DFT results

crystal; theory; remark; conduction band discontinuity ΔE_c (positive if higher in LaAlO₃) [eV]
junction between Ca₀.₅Sr₀.₅TiO₃ and LaAlO₃, coherently strained to (001)-oriented BiAlO₃; a dielectric-dependent hybrid + spin-orbit coupling; this method failed a lab check: barrier for electrons; 1.743